Calculated properties

Cs<sub>3</sub>Ce<sub>2</sub>ScS<sub>6</sub> (C2/m) was studied in r2SCAN+rVV10, where its effective hole mass parallel to b equals 36 m_0 and its hole mass along the a-axis equals 36 m_0.
SrCaAuP (F-43m) was studied in r2SCAN meta-GGA, where its K/G equals 1.99, its longitudinal speed of sound equals 3.86 km s⁻¹, its transverse sound velocity equals 2.12 km s⁻¹, its mean sound speed equals 2.36 km s⁻¹, its θ<sub>D</sub> equals 242 K and its κ<sub>L</sub>,min equals 0.53 W/(m·K).